First-principles data

Formula	Space group	Case	expt.	Method	Remark	Result
MgZn2S3	Cmc21	-	-	G0W0 from r2SCAN (with r2SCAN's spin-orbit coupling added)	-	calculated lowest direct energy gap at the G0W0 level including spin–orbit interaction 4.37 eV; calculated energy difference between the lowest direct and fundamental quasiparticle gaps (G₀W₀ including spin–orbit coupling) 0.00 eV
TiGe16Si15S48	P1	-	-	r2SCAN+D4	-	theoretical density 2.80 g/cc; signed distance to the hull of all other phases (positive above) 35 meV atom⁻¹
Mn4Ru3Ga2	P-1	-	-	r²SCAN	-	lowest antisite pair formation energy 0.25 eV
Pb3GeO5	P21	(100) surface	-	r²SCAN	-	surface energy σ 0.41 J m-2
Ca<sub>2</sub>Zr<sub>3</sub>O<sub>8</sub>(100) surface	C2/m	sites: 1	-	the study of adsorption in the RPA (on RPBE's orbitals and r2SCAN's structures)	-	F adsorption energy (RPA) 1.75 eV
TiMn<sub>2</sub>Al<sub>5</sub>(001) surface	I4/mmm	slab: large	-	r²SCAN	-	chlorine adsorption energy calculated with the r²SCAN functional -1.697 eV
Cs<sub>10</sub>AsNS<sub>8</sub>Cl<sub>4</sub>	Imm2	-	-	HSEsol	-	formation energy from the elements -1.14 eV atom⁻¹
V5Au	Cmmm	-	-	r²SCAN	-	net magnetic moment μ 0.00 Bohr magnetons per atom
lithium rhodate(IV)	C2/m	neutral Va<sub>O</sub> defect	-	r²SCAN	-	change in net magnetic moment per vacancy 0.00 Bohr magnetons
WIr<sub>2</sub>	Immm	-	-	r²SCAN	-	shear modulus 195 GPa; modulus of elasticity 496 GPa
K<sub>4</sub>Ta<sub>3</sub>O<sub>10</sub>	I4/mmm	-	-	r²SCAN	-	formation energy from the elements -2.70 eV atom⁻¹
pyrochlore Bi<sub>2</sub>Os<sub>2</sub>O<sub>7</sub>(211) surface	-	-	-	r²SCAN	-	surface energy σ 0.99 J m-2
Ca<sub>2</sub>BiO<sub>2</sub>(AsO<sub>4</sub>)	Cmc2<sub>1</sub>	-	-	r2SCANh	-	net magnetic moment μ 0.00 Bohr magnetons per atom
La<sub>2</sub>Ir<sub>3</sub>Ge<sub>5</sub>(010) surface	Ibam	-	-	r²SCAN	-	surface energy σ 1.07 J m-2
NbPt<sub>2</sub>(110) surface	Immm	-	-	RPBE	-	RPBE adsorption energy of H -0.30 eV; RPBE E<sub>ad</sub>(CH<sub>3</sub>) 0.81 eV; difference in adsorption energy (H minus CH<sub>3</sub>) calculated with the RPBE functional -1.11 eV
CdZn7Se8	F-43m	-	-	r2SCAN+rVV10	-	theoretical density 5.38 g/cc; signed distance to the hull of all other phases (positive above) 11 meV atom⁻¹; cohesive energy 2.96 eV atom⁻¹
Co<sub>3</sub>GaSn<sub>2</sub>(0001) surface	P6/mmm	-	-	RPBE	-	RPBE adsorption energy of H -0.523 eV; RPBE E<sub>ad</sub>(CO) -1.50 eV; difference in adsorption energy (H minus CO) calculated with the RPBE functional 0.98 eV
SrSc<sub>17</sub>B<sub>36</sub>	R-3m	-	-	r²SCAN	-	K<sub>0</sub> 188 GPa
La<sub>3</sub>AlTe<sub>6</sub>	Cmc2<sub>1</sub>	-	-	r²SCAN	-	lowest antisite pair formation energy 2.15 eV
Sc<sub>7</sub>Sb<sub>2</sub>Te<sub>2</sub>	Imm2	-	-	r2SCAN+rVV10	-	formation energy from the elements -0.94 eV atom⁻¹
WNiP(11-21) surface	P-62m	-	-	r²SCAN	-	r²SCAN adsorption energy E<sub>ads</sub> of molecularly adsorbed H<sub>2</sub>S -1.23 eV
FeIn<sub>3</sub>Al<sub>8</sub>Sb<sub>12</sub>	P1	-	-	r2SCAN+rVV10	-	volume per atom 30.3 A^3/atom
Zn<sub>12</sub>ZrTi<sub>23</sub>O<sub>60</sub>	Cm	-	-	r²SCAN	-	volume per atom 13.3 A^3/atom
NiPtSi<sub>2</sub>	P2<sub>1</sub>/m	He<sub>i</sub> defect	-	r²SCAN	-	binding energy of a single interstitial He atom -3.11 eV; relaxation volume Ω<sub>rel</sub> of an interstitial helium atom 6.4 Å3; change in total magnetic moment of the cell on adding one He atom 0.00 Bohr magnetons
ordered AgInSe<sub>1.5</sub>S<sub>0.5</sub>	C2	neutral Va<sub>S</sub> defect	-	HSE06+D3	-	change in net magnetic moment per vacancy 0.00 Bohr magnetons
MgBeSn<sub>2</sub>P<sub>4</sub>	I-4	-	-	r²SCAN	-	theoretical density 3.67 g/cc; cohesive energy 3.52 eV atom⁻¹
MgNiGe<sub>2</sub>O<sub>6</sub>	R3	-	-	r2SCAN+U	-	largest local moment 1.70 Bohr magnetons; μ<sub>0M</sub> 0.00 T; min(E<sub>non</sub>-FM) − E<sub>FM</sub> -2 meV per magnetic atom
Ca<sub>3</sub>Ag<sub>3</sub>In<sub>8</sub>(100) surface	Immm	-	-	r²SCAN	on (100), nearest to In	r²SCAN co-adsorption energy of adjacent H<sub>2</sub> fragments -0.22 eV
Sc<sub>2</sub>In<sub>4</sub>O<sub>9</sub>	P-3c1	-	-	derived from a search for surface states (r2SCAN)	may differ on a face or cut of like energy	surface-to-bulk band gap ratio (semilocal DFT) 89 %
Zr<sub>3</sub>BiTe	P2<sub>1</sub>/m	-	-	r²SCAN	-	shear modulus 41 GPa; modulus of elasticity 103 GPa
MgSeO4	Pnma	-	MgSeO4 (phase not stated): formation enthalpy -968.51 kJ/mol (298 K)	r²SCAN	-	formation energy from the elements -1.57 eV atom⁻¹
AgGa15Bi8P8	C2	-	-	r2SCAN+rVV10	-	shear modulus 27 GPa; modulus of elasticity 72 GPa